Computed values

Ba3Ti2MoO9 (space group C2/m)
functional: r2SCAN+U
electron mass (along b): 0.44 m_e
electron mass (at 20° from [101]): 0.46 m_e

B14BeCa (space group Imma, orthorhombic)
functional: r2SCAN+SOC
valence spin splitting: 0.00 meV
valence spin splitting coefficient α: 0.00 eV Å
conduction spin splitting: 0.00 meV
conduction spin splitting coefficient α: 0.00 eV Å

Y2Ag3MgSe6 (space group C2/m)
functional: r2SCAN meta-GGA
mean interband ε2 from 800 to 2500 nm: 4.0

SrAs (space group Immm)
functional: r2SCAN+SOC
r2SCAN gap with the coupling: 0.10 eV

γ-BeF4Na2
functional: r2SCAN meta-GGA
formation energy: -3.3 eV/atom

B3RhV (space group Cmcm, orthorhombic)
functional: r2SCAN meta-GGA
colour CIELAB (L*): 77
colour CIELAB (a*): 4
colour CIELAB (b*): -1
colour CIELAB (C*): 4

AgPtSc2 (space group Fm-3m, cubic)
functional: r2SCAN meta-GGA
states at Fermi level with spin-orbit coupling: 0.58 per eV per atom

Gd4IrIn (space group F-43m)
functional: r2SCAN meta-GGA
elastic constant (C11): 108 GPa
elastic constant (C12): 43.5 GPa
elastic constant (C44): 26.3 GPa

AlF5Ni (space group Immm, orthorhombic)
functional: r2SCAN+U
electron mass (along a): 18 m_e

AlCa4In (space group C2/c, monoclinic)
functional: r2SCAN meta-GGA
elastic constant (C11): 65.6 GPa
elastic constant (C12): 7.9 GPa
elastic constant (C13): 12.4 GPa
elastic constant (C22): 63.8 GPa
elastic constant (C23): 15.7 GPa
elastic constant (C33): 53.1 GPa

K4Np3O12Y (space group C2/m, monoclinic)
functional: r2SCAN+U
net magnetic moment: 0.1 μB/atom

AlLa3MgSe7 (space group P6_3, hexagonal)
functional: r2SCAN+rVV10
bulk modulus: 53 GPa